Simulation summary

With ωB97M-V//r²SCAN+rVV10, we obtain for the reaction In* + NbCl5(g) → [1 Nb in In's place, with 2 Cl adsorbed]* + InCl3(g) at a top In atom (originally bonded to 5 O) on bare bixbyite In2O3(111) (1.78 nm² cell) (remark: not checked against measurements) a reaction energy of the conversion of -4.43 eV.
With r²SCAN+rVV10, we obtain for the reaction Hf* + NbCl5(g) → [1 Nb in Hf's place, with 1 Cl adsorbed]* + HfCl4(g) at a top Hf atom (originally bonded to 5 O) on bare amorphous HfO2 surface (1.19 nm² surface cell) (remark: not checked against measurements; one patch of a glass that a learned potential made) a reaction energy of the conversion of -1.27 eV.